With AMSET without the carriers' screening of phonons (r²SCAN's bands fitted to HSE06's, with spin-orbit coupling), we obtain for monoclinic Be2MgTe3 in Cc an AMSET electron drift mobility at T = 900 K of 34 cm²/Vs, a (S²σ)_max (n-type, T = 900 K, AMSET) of 17.8 μW/(cm K²), an n-type Seebeck coefficient S (10¹⁹ cm⁻³, 900 K, AMSET) of -373 μV/K, a peak dimensionless figure of merit for electron carriers at 900 K with an assumed phonon thermal conductivity κph of 0.81, an electron mobility μe at 900 K along the second-highest-mobility axis (AMSET) of 36 cm²/Vs and an electron POP scattering rate at 900 K (undoped crystal) of 110.8 per ps.